DFT results

Task: estimate the DFT-PBEsol result for Zr$_3$Ni (space group Cmcm).
Answer: density of states within about 0.2 eV of the Fermi energy 1.071 states/eV per atom, modulus of rigidity (Hill average) 35.59 GPa, Young's modulus (Voigt–Reuss–Hill average) 96.63 GPa, Voigt-Reuss-Hill Poisson ratio ν$_{VRH}$ 0.357, polycrystalline P-wave velocity 4.719 km s⁻¹ and transverse sound velocity v$_t$ of the polycrystalline aggregate 2.224 km s⁻¹

Q: What does r2SCAN+SOC give for the Sr$_3$MgIn$_2$ (1 1 0) surface (space group P4/mmm) (5.7 Å film)?
A: The density of states within about 0.2 eV of the Fermi energy is 0.922 states/eV per atom.

Task: estimate the PBEsol+SOC result for the Gd$_2$Au$_2$Sn (1 0 0) surface (space group P4/mbm) (3.9 Å film) (remark: doubtful).
Answer: density of states within about 0.2 eV of the Fermi energy 1.652 states/eV per atom

Task: estimate the WC result for Y$_5$SbBi$_4$ (space group I4/m).
Answer: density of states within about 0.2 eV of the Fermi energy 0.156 states/eV per atom

Q: What does DFT-PBEsol give for IrCoCuAl (space group F-43m)?
A: The density of states within about 0.2 eV of the Fermi energy is 1.044 states/eV per atom, the avg. Fermi velocity v$_F$ is 2.736 10⁵ m/s, the degree of spin polarisation around E$_F$ is -60.42 %, the modulus of rigidity (Hill average) is 78.52 GPa, the Young's modulus (Voigt–Reuss–Hill average) is 210.0 GPa and the elastic stiffness coefficient c$_{11}$ is 256.0 GPa.

Q: What does MS-PBEl give for the Sc$_3$SiSe$_2$ (1 0 0) surface (space group Immm) (7.6 Å film)?
A: The density of states within about 0.2 eV of the Fermi energy is 0.471 states/eV per atom.

Task: estimate the r2SCAN+rVV10 result for the CoAu$_2$Zn$_5$ (1 0 0) surface (space group I4/mmm) (7.9 Å film).
Answer: density of states within about 0.2 eV of the Fermi energy 0.343 states/eV per atom

Task: estimate the r2SCAN+rVV10 result for MgNi$_5$ (space group Cmmm).
Answer: density of states within about 0.2 eV of the Fermi energy 0.907 states/eV per atom, degree of spin polarisation around E$_F$ -62.59 % and highest spin magnetic moment among all atomic sites 0.650 μB

Task: estimate the DFT-PBEsol result for the Li$_2$CdSb (1 1 0) surface (space group Fm-3m) (9.5 Å film).
Answer: density of states within about 0.2 eV of the Fermi energy 0.353 states/eV per atom

Q: What does HSEsol give for the Zr$_3$Mn$_3$Ge$_2$Si (10-10) surface (space group P-62m) (17.0 Å film)?
A: The density of states within about 0.2 eV of the Fermi energy is 0.274 states/eV per atom, the degree of spin polarisation around E$_F$ is -6.94 % and the highest spin magnetic moment among all atomic sites is 3.780 μB.

Task: estimate the hybrid DFT (HSE06) result for the Mg$_4$Pt$_5$Cu (1 0 1) surface (space group P4/mmm) (11.6 Å film) (remark: doubtful).
Answer: density of states within about 0.2 eV of the Fermi energy 0.235 states/eV per atom

Task: estimate the DFT (LDA) result for the (110) surface of Sc3CoZn2 (space group P4/mmm) (9.0 Å film).
Answer: density of states within about 0.2 eV of the Fermi energy 0.816 states/eV per atom and highest spin magnetic moment among all atomic sites 0.000 μB